Simulation summary

crystal	symmetry	system	functional	remark	result
BiSc7S5	Cmcm	-	r²SCAN+rVV10	-	elongation of the equilibrium shape 1.29; flatness of the equilibrium shape 1.038; share of the equilibrium shape on its main form of face 56 %; mean surface energy of the equilibrium shape 0.99 J/m²; formation energy of a 5 nm particle -1.643 eV per atom; sphericity of the equilibrium shape 0.88
LuNiGa	Pnma	(101) face	the study of adsorption in HSE06 (starting from r²SCAN's structures)	-	adsorption energy of O by HSE06 -1.86 eV; adsorption energy of N by HSE06 -1.26 eV; adsorption energy of N less that of O by HSE06 0.604 eV
Hf4GaC2	Cmcm	interstitial He (He_i)	DFT-r2SCAN	-	change of the cell's net moment with one He atom added 0.00 μB
Zr6RuO	Pmc21	-	DFT-r2SCAN	-	volume 19.7 Å³/atom
Be2GeSiN4	I-4	(112) surface	r²SCAN+rVV10	may be polar	surface energy 3.36 J/m2
Ti3V3Ge5	C2/m	(20-1) face	DFT-r2SCAN	-	surface energy 1.87 J/m2
YNi9Si3	C2/m	-	DFT-r2SCAN	-	net magnetic moment 0.00 μB/atom
InAlO3	P6_3/mmc	-	DFT-HSE06	-	static dielectric constant 9.9